monoclinic Ag2RuSc8(11-1) (space group C2/m) | r2SCAN | surface energy σ: 1.2 J m⁻²